B3PW91 predicts that a neutral cesium-on-potassium antisite defect (Cs_{K}) in CsK2ScP2O8 (P-3m1) (28-atom cell) has a calculated widest gap near the Fermi level of 6.330 eV and a calculated gap between filled and empty levels of 6.330 eV.
PET-OMat-S (machine-learned potential) predicts that Na3CrO4 (I-42m) has a bulk modulus of 47 GPa.
MS-PBEl gives a (001)-oriented Ni5SnAs2 surface (Immm) (16.7 Å film) a density of states within about 0.2 eV of the Fermi level of 0.619 states/eV per atom.
HSE12s predicts that a (010)-oriented Li2ZrO3 surface (Cmmm) (19.0 Å film) has an ionization potential of 7.2 eV.
hybrid DFT (HSE06) predicts that boron at the carbon position (B_{C}) (next to 3 Si and 1 W) in WSi5C6 (P2) (1 in 12) has a density of states within about 0.4 eV of the Fermi level of 0.271 states/eV per atom.
BEEF-vdW predicts that the (001) surface of Ti4C2O (C2/m) (4.6 Å film) has a density of states within about 0.2 eV of the Fermi level of 0.711 states/eV per atom.
DFT (LDA) predicts that a (101)-oriented KTlSe2 surface (I4/mcm) (13.2 Å film) (remark: doubtful: it includes the strain energy of another functional's geometry) has a surface energy of 0.4 J/m2.
rVV10 gives a neutral Zr vacancy (13-fold site) in Zr3Te2 (I4/mmm) (25-atom cell, Zr-rich) a formation energy of 2.4 eV.
DFT (LDA) predicts that GaAl4As2Sb3 (Cm) has a volume of 26 Å³/atom.
SevenNet-l3i5 (machine-learned potential) predicts that CsTaP2O8 (C2/m) has a volume of 18 Å³/atom.
HSE12s gives a (11-20)-oriented CdAlSbSe surface (R3m) (10.8 Å film) a calculated band gap of 1.9 eV.
MACE-MPA-0 (machine-learned potential) gives MnFe5Ni (R3m) a bulk modulus of 115 GPa.